Computed values

We ran DFT (PBE) on beta-LiAl in Fd-3m, No. 227 and found that its net spin moment is 0.0 μB per atom.
We ran r2SCAN+rVV10 on Mg2V3O6 in C2/m and found that its net spin moment is 0.0 μB per atom.
We ran r2SCAN meta-GGA on cubic Ni8B in Fm-3m, No. 225 and found that its net spin moment is 0.4 μB per atom.
When RbZrVF7 in Cmcm is calculated with r2SCAN+U, the net spin moment is 0.0 μB per atom.
We ran HSEsol on NaBeAs in P63/mmc and found that its net spin moment is 0.0 μB per atom.
When trigonal NaBiCd2Se4 in P-3m1, No. 164 is calculated with r2SCAN meta-GGA, the net spin moment is 0.0 μB per atom.
When tetragonal TlAg2PO4 in I-42m, No. 121 is calculated with HSE06 hybrid DFT, the net spin moment is 0.0 μB per atom.
When trigonal BeB2C2 in P-3m1, No. 164 is calculated with r2SCAN meta-GGA, the net spin moment is 0.0 μB per atom.
When tetragonal FeGa2 in I-42d, No. 122 is calculated with r2SCAN meta-GGA, the net spin moment is 0.0 μB per atom.
We ran r2SCAN meta-GGA on orthorhombic La4O4(O2)F2 in Pmm2, No. 25 and found that its net spin moment is 0.0 μB per atom.
We ran r2SCAN+rVV10 on cubic NaSrBi in F-43m, No. 216 and found that its net spin moment is 0.0 μB per atom.
When cubic K2Pb2O3 in I2_13, No. 199 is calculated with DFT (PBE), the net spin moment is 0.0 μB per atom.
When monoclinic LaPTe in P2_1/m, No. 11 is calculated with HSE06 hybrid DFT, the net spin moment is 0.0 μB per atom.
We ran r2SCAN+U+rVV10 on NiSn(OH)6 in R3 and found that its net spin moment is 0.0 μB per atom.
We ran r2SCAN meta-GGA on Mn2CoCuSb2 in I-42d and found that its net spin moment is 1.3 μB per atom.
We ran r2SCANh on tetragonal Ca2YH7 in I4/mmm, No. 139 and found that its net spin moment is 0.0 μB per atom.
We ran r2SCAN meta-GGA on rhombohedral K2Cu3CoO6 in R-3m, No. 166 (remark: the magnetic order is undecided) and found that its net spin moment is 0.2 μB per atom.
When Sr7Fe2O11 in I4/mmm is calculated with r2SCAN meta-GGA (remark: the magnetic order is undecided), the net spin moment is 0.4 μB per atom.
We ran r2SCAN meta-GGA on orthorhombic TiMn2Fe4Al4Si2 in Immm, No. 71 and found that its net spin moment is 0.9 μB per atom.
When monoclinic Na2RuNbO6 in P2_1/c, No. 14 is calculated with r2SCAN meta-GGA, the net spin moment is 0.0 μB per atom.
When tetragonal Sc2Ni3Sn2 in P-4m2, No. 115 is calculated with DFT (PBE), the net spin moment is 0.0 μB per atom.
When monoclinic Bi2CuTiO6 in P2_1/c, No. 14 is calculated with r2SCAN+U, the net spin moment is 0.0 μB per atom.
We ran r2SCAN+rVV10 on hexagonal Cs5SeI3 in P6_3cm, No. 185 and found that its net spin moment is 0.0 μB per atom.
We ran r2SCAN+rVV10 on monoclinic Ca2ZrBr6 in P2_1/m, No. 11 (remark: the magnetic order is undecided) and found that its net spin moment is 0.0 μB per atom.
When Ti4AuZn3 in Im-3m is calculated with DFT (PBE), the net spin moment is 0.0 μB per atom.
We ran r2SCAN+D4 on Ir2TeI4 in P-1 and found that its net spin moment is 0.0 μB per atom.
We ran r2SCAN+U+rVV10 on rhombohedral CoTcCl6 in R3, No. 146 and found that its net spin moment is 0.0 μB per atom.
When trigonal ZnHfTeO6 in P321, No. 150 is calculated with r2SCANh, the net spin moment is 0.0 μB per atom.
We ran DFT (PBEsol) on Th2GeO6 in Ccce and found that its net spin moment is 0.0 μB per atom.
When K2NaCoCl6 in C2/m is calculated with r2SCAN+rVV10, the net spin moment is 0.0 μB per atom.
When cubic Ba2HfGeO6 in Fm-3m, No. 225 is calculated with r2SCAN meta-GGA, the net spin moment is 0.0 μB per atom.
We ran r2SCAN meta-GGA on monoclinic RbNaSc2O4 in C2/m, No. 12 and found that its net spin moment is 0.0 μB per atom.